Simulation summary

Compound; System; Method; Remark; log10(k/s⁻¹) from the adsorbed state at 250 °C
amorphous Si3N4, surface groups: 4.3 NH2/nm² + 4.3 NH/nm²; "reaction [C2H3O2]* + Ru(EtCp)2 → EtCp* + [C2H3O2]Ru(EtCp) (Ru(EtCp)2 = bis(ethylcyclopentadienyl)ruthenium) at a full inhibitor layer of acetic acid (bound by AcOH + NH2* → C2H3O2* + NH3; 4.3 per nm²), less one molecule per cell,, 1.16 nm² cell, gas at 10 Pa"; transition-state theory on ωB97M-V//r2SCAN+rVV10; "not checked against measurements; from a constrained structure, not a true saddle; its edge-sharing tetrahedra may be unusually reactive; one patch of a glass that a learned potential made; the slab has a lower form; with estimated vibrations"; -40.0
amorphous SiO2 with 4.1 OH per 100 Å² of surface; "reaction O-[C3H9Si]* + Ru(acac)2(CO)2 → O-Ru(acac)(CO)2* + [C3H9Si]acac (Ru(acac)2(CO)2 = bis(acetylacetonato)dicarbonylruthenium) at a full inhibitor layer of (dimethylamino)trimethylsilane (bound by SiMe3(NMe2) + H* → SiC3H9* + C2H7N; 2.8 per nm²), less one molecule per cell,, 1.45 nm² cell, gas at 10 Pa"; transition-state theory on HSE06-D3(BJ)//r2SCAN+rVV10; "not checked against measurements; a higher saddle may lie on the way; crowded by its periodic images; one patch of a glass that a learned potential made; the slab has a lower form; with estimated vibrations"; -19.5